Simulation summary

When SnSi₃S₄Se₄ in P1, no. 1 is calculated with MACE-MPA-0 (machine-learned potential), the incompressibility is 20 GPa.
When neutral Se on the S site (SeS) in Al₂SeS in Pmn2₁, no. 31 (32-atom host supercell) is calculated with DFT (PBE), the calculated largest gap near E_F is 1.765 eV and the calculated occupied-unoccupied gap is 1.765 eV.
When an ultrathin sheet of Ga₃TeSe₂ in Cm, no. 8 (1L) is calculated with PBE+D3(BJ), the cleavage energy E_cl is 0.30 J m⁻².
When delafossite AgRhO₂ in R3̄m, no. 166 is calculated with MACE-MPA-0 (machine-learned potential), the ΔH_f is -0.67 eV/atom.
We ran DFT-LDA on the (100) surface of NiZnGa4 in C2/m (13.3 Å film) and found that its vacuum work function is 4.46 eV.
We ran HSE06 hybrid DFT on the (110) B2 cesium hydride surface (film 21.8 angstroms in thickness) and found that its calculated E_g is 2.69 eV. Experiment gives CsH (Fm-3m) a band gap of 4.4 eV (at zero pressure).
When a neutral vacancy on the Sr sublattice (VSr) in CsCl-type SrCd (32-atom host supercell) is calculated with DFT (PBEsol), the mean radial displacement of the defect's first coordination shell (positive outward) is -0.018 angstrom and the largest displacement of a host atom is 0.059 angstrom.
We ran DFT (PBEsol) on CdHgSTe in P3m1, no. 156 and found that its V/N is 29.7 Å³/atom.
When Sb substituting for Pb (next to 4 S and 2 Te) in Pb6S3SeTe2 in P2/m (1 in 12) is calculated with r2SCAN meta-GGA, the calculated largest gap near E_F is 0.444 eV and the calculated occupied-unoccupied gap is 0.000 eV.
We ran r2SCAN meta-GGA on Ga₄SbAs₂P in P4̄2m, no. 111 and found that its density is 5.128 g/cc, its average nearest-neighbor distance ⟨d_NN⟩ is 2.446 angstrom, its lattice parameter a is 5.734 angstrom, its unit cell dimension c is 5.725 angstrom, its average distance from As to its 4 nearest neighbors is 2.472 angstrom and its average distance from Sb to its 4 nearest neighbors is 2.580 angstrom.
When neutral Se on the S site (SeS) in TiSSe in P3̄m1, no. 164 (24-atom supercell, referenced to the pure elements) is calculated with PBE+D3(BJ), the defect formation energy is 0.44 eV.
We ran HSE06@PBE on the (100) SiGe surface in Pmna, no. 53 (H-passivated thin film, t = 7.9 Å) and found that its calculated E_g is 1.76 eV. As measured, Si0.5Ge0.5 (alloy, amorphous) has an optical gap of 1.43 eV (film, hydrogenated a-Si,Ge:H, about 50 at.% Ge, magnetron sputtered, Tauc plot).
When Bi substituting for Pb in Ca2Au2Pb in P4/mbm (1 in 6) is calculated with DFT (PBEsol), the near-Fermi-level density of states (DOS, window half-width ≈ 0.4 eV) is 0.440 states/eV per atom.
We ran DFT-LDA on the (110) sphalerite-type cadmium selenide surface (film 4.4 angstroms in thickness) and found that its ionization potential (IP) is 5.95 eV. Experimentally, CdSe (phase not stated) has an ionisation energy of 6.62 eV (single crystal, (110) face, 1x1 surface).
We ran DFT (PBEsol) on a substitutional Hg impurity at the In site (HgIn) in InAlSb₂ in R3m, no. 160 (1 out of 7) and found that its calculated largest gap near E_F is 0.312 eV and its calculated occupied-unoccupied gap is 0.000 eV.
When GaAlAs₂ in Pmc2₁, no. 26 is calculated with r2SCAN+D3(BJ) (remark: doubtful: it includes the strain energy of another functional's geometry), the ΔH_f is -0.51 eV/atom.